[r²SCAN+D3(BJ)] Ta3SBr7 in Cm, no. 8: 589 nm reflectivity = 23.49 %, index of refraction at 589 nm = 2.877, extinction coefficient κ (λ = 589 nm) = 0.104, index of refraction at 193 nm = 2.522, extinction coefficient κ (λ = 193 nm) = 1.153
[r2SCAN] Ca2TiBiO6 in R3, on the lattice of Ca2SnBiO6: 589 nm reflectivity = 18.57 %, index of refraction at 589 nm = 1.731, extinction coefficient κ (λ = 589 nm) = 1.022, index of refraction at 193 nm = 1.934, extinction coefficient κ (λ = 193 nm) = 1.250
[r²SCAN-L] ordered Nb0.375Ta0.625 in P4/mmm, no. 123, constrained to the V3Ta5 lattice: 589 nm reflectivity = 52.74 %, index of refraction at 589 nm = 2.340, index of refraction at 193 nm = 1.344, extinction coefficient κ (λ = 193 nm) = 3.513
[PBEsol] La4NiPt3Sn2 in Cm, no. 8, +2% isotropic strain within the (010) plane: 589 nm reflectivity = 52.48 %, index of refraction at 589 nm = 3.032, extinction coefficient κ (λ = 589 nm) = 3.043, index of refraction at 193 nm = 1.153, extinction coefficient κ (λ = 193 nm) = 2.137
[r2SCAN] NbIr in P4/mmm, no. 123, -2% strain applied along the [001] axis: 589 nm reflectivity = 54.80 %, index of refraction at 193 nm = 1.403, extinction coefficient κ (λ = 193 nm) = 2.848
[MS2] ScB4N5 in Imm2, no. 44: 589 nm reflectivity = 18.24 %, index of refraction at 589 nm = 2.484, extinction coefficient κ (λ = 589 nm) = 0.121, index of refraction at 193 nm = 3.010, extinction coefficient κ (λ = 193 nm) = 1.130
[PBEsol] ZrRuSi in P-62m, no. 189 (remark: doubtful: the k-mesh, or the interpolation on it, may be too coarse): 589 nm reflectivity = 56.16 %, index of refraction at 589 nm = 4.187, extinction coefficient κ (λ = 589 nm) = 3.361
[PBEsol] Ta3W2Mo3 in Pmmm, no. 47, +2% (001) biaxial strain, out-of-plane dimension fixed: 589 nm reflectivity = 51.62 %, index of refraction at 589 nm = 3.150, extinction coefficient κ (λ = 589 nm) = 2.970, index of refraction at 193 nm = 0.957, extinction coefficient κ (λ = 193 nm) = 2.796
[PBEsol] La2Ir3RhGe4 in P-4m2, no. 115, under 5 GPa: 589 nm reflectivity = 50.14 %, index of refraction at 589 nm = 2.715, extinction coefficient κ (λ = 589 nm) = 2.825, index of refraction at 193 nm = 2.098, extinction coefficient κ (λ = 193 nm) = 2.127
[PBEsol] V5Ir in Cmmm, no. 65: 589 nm reflectivity = 61.61 %, index of refraction at 589 nm = 3.490, index of refraction at 193 nm = 1.052
[r2SCAN] ordered MgAu5Al0.5Ga0.5 in P-4m2, no. 115: 589 nm reflectivity = 71.93 %, index of refraction at 589 nm = 1.570, extinction coefficient κ (λ = 589 nm) = 3.971, index of refraction at 193 nm = 1.271, extinction coefficient κ (λ = 193 nm) = 1.454
[G0W0+BSE] MgGa2SnO6 in P-3m1, no. 164: 589 nm reflectivity = 9.503 %, index of refraction at 589 nm = 1.891
[HLE17] CdHfF6 in P4/mmm, no. 123, -2.25% isotropic strain within the (001) plane (remark: doubtful: differences from other cells or methods may come from unequal k-meshes, smearings or other settings): 589 nm reflectivity = 2.051 %, index of refraction at 589 nm = 1.334, extinction coefficient κ (λ = 589 nm) = 0.002
[r2SCAN] CsCl-type TiRu, strained +6.75% in shear between [110] and [001]: 589 nm reflectivity = 59.20 %, extinction coefficient κ (λ = 589 nm) = 3.429, index of refraction at 193 nm = 0.858
[r2SCAN] Pd4Ge in P4/nbm: 589 nm reflectivity = 58.08 %, index of refraction at 589 nm = 2.209, extinction coefficient κ (λ = 589 nm) = 3.284, index of refraction at 193 nm = 1.262, extinction coefficient κ (λ = 193 nm) = 1.585
[PBEsol] CaMoO3 in I4/mcm, on the lattice of SrMoO3: 589 nm reflectivity = 49.25 %, index of refraction at 589 nm = 0.340, extinction coefficient κ (λ = 589 nm) = 0.940, index of refraction at 193 nm = 2.343, extinction coefficient κ (λ = 193 nm) = 0.964
[MS-B86bl] ScPbIO6 in P312, no. 149: 589 nm reflectivity = 15.69 %, index of refraction at 589 nm = 2.312, extinction coefficient κ (λ = 589 nm) = 0.017, index of refraction at 193 nm = 2.385, extinction coefficient κ (λ = 193 nm) = 1.077
[r²SCAN-L] MgAl2O4 spinel in Fd-3m, no. 227, -0.75% strain applied along the [111] axis: 589 nm reflectivity = 6.959 %, index of refraction at 589 nm = 1.717, extinction coefficient κ (λ = 589 nm) = 0.000, index of refraction at 193 nm = 1.965, extinction coefficient κ (λ = 193 nm) = 0.158 [experiment: unstrained MgAl2O4 (Fd-3m): refractive index 1.72 (mean index)]
[r2SCAN] MoNi4Cu in I422, no. 97: 589 nm reflectivity = 58.97 %, index of refraction at 589 nm = 4.400, extinction coefficient κ (λ = 589 nm) = 3.706, index of refraction at 193 nm = 1.352, extinction coefficient κ (λ = 193 nm) = 2.234
[PBEsol] WMn2Ge in P4/mmm, no. 123, +2.25% (001) biaxial strain, out-of-plane dimension fixed: 589 nm reflectivity = 61.08 %, index of refraction at 589 nm = 3.619, extinction coefficient κ (λ = 589 nm) = 3.983, index of refraction at 193 nm = 1.502, extinction coefficient κ (λ = 193 nm) = 2.786
[SCAN+rVV10] Sc5IrIn4 in P4/mmm, -1% biaxial strain in the (001) plane: 589 nm reflectivity = 50.37 %, index of refraction at 589 nm = 3.244, extinction coefficient κ (λ = 589 nm) = 2.852, index of refraction at 193 nm = 0.803, extinction coefficient κ (λ = 193 nm) = 2.392
[HSE06] ScB3N4 in Amm2, Imm2 order: 589 nm reflectivity = 20.07 %, index of refraction at 589 nm = 2.555, extinction coefficient κ (λ = 589 nm) = 0.384, index of refraction at 193 nm = 2.508
[BEEF-vdW] Sc4FeCo in P4/mmm, no. 123: 589 nm reflectivity = 51.12 %, index of refraction at 589 nm = 3.133, extinction coefficient κ (λ = 589 nm) = 2.925, index of refraction at 193 nm = 0.814, extinction coefficient κ (λ = 193 nm) = 1.745
[vdW-DF2] Ag3Sn2Sb in P4/mmm, no. 123 (remark: doubtful): 589 nm reflectivity = 74.99 %, index of refraction at 589 nm = 1.533, extinction coefficient κ (λ = 589 nm) = 4.255
[r2SCAN] SrSnZnSb2 in Cmc21, no. 36: 589 nm reflectivity = 48.72 %, index of refraction at 589 nm = 3.795, extinction coefficient κ (λ = 589 nm) = 2.571, index of refraction at 193 nm = 0.621, extinction coefficient κ (λ = 193 nm) = 2.082
[r2SCAN] Hf3Ta2WN6 in P3m1, no. 156, +1.5% strain applied along the [11-20] axis: 589 nm reflectivity = 40.69 %, index of refraction at 589 nm = 3.031, extinction coefficient κ (λ = 589 nm) = 2.048, index of refraction at 193 nm = 2.543, extinction coefficient κ (λ = 193 nm) = 1.570
[HSE06] 2H-WTe2, -0.75% strain applied along the [11-20] axis: 589 nm reflectivity = 41.20 %, index of refraction at 589 nm = 4.383, extinction coefficient κ (λ = 589 nm) = 0.916, index of refraction at 193 nm = 1.619, extinction coefficient κ (λ = 193 nm) = 2.509
[BEEF-vdW] LaCuO3 in R-3c, no. 167: 589 nm reflectivity = 44.01 %, index of refraction at 589 nm = 1.317, extinction coefficient κ (λ = 589 nm) = 2.010, index of refraction at 193 nm = 2.353, extinction coefficient κ (λ = 193 nm) = 0.414
[PBEsol] ScNiAl2 in Cmcm, no. 63, +2.4% strain applied along the [100] axis: 589 nm reflectivity = 55.50 %, index of refraction at 589 nm = 2.965, extinction coefficient κ (λ = 589 nm) = 3.306, index of refraction at 193 nm = 1.157, extinction coefficient κ (λ = 193 nm) = 2.443
[PBEsol] K2CuAuBr6 in I4/mmm, no. 139 (remark: doubtful: the result may have an error that comes from the set-up or the analysis): 589 nm reflectivity = 21.25 %
[r2SCAN] Ca2IrO4 in Cmce, at 8 GPa (remark: doubtful: two programs disagree under PBEsol): 589 nm reflectivity = 14.12 %, index of refraction at 589 nm = 2.204
[r2SCAN] SbBi3 in Im-3m: 589 nm reflectivity = 97.01 %, index of refraction at 589 nm = 0.233, extinction coefficient κ (λ = 589 nm) = 5.447, index of refraction at 193 nm = 2.095, extinction coefficient κ (λ = 193 nm) = 2.019